Calculated properties

With PBEsol ΔSCF on r2SCAN+rVV10 geometries, we obtain for a surface Al atom (bonded to 5 O; 1.4 Å below the adsorbate-free surface's top heavy atom) beside intact adsorbed MoF6 on hydroxylated α-Al2O3(0001), with 15.3 bridging OH per nm² (coverage 0.73 per nm²) (remark: its lab check passed, but had no case like this; a bond of the surface opens) an Al 2p3/2 core-level shift with respect to the substrate line of 0.47 eV.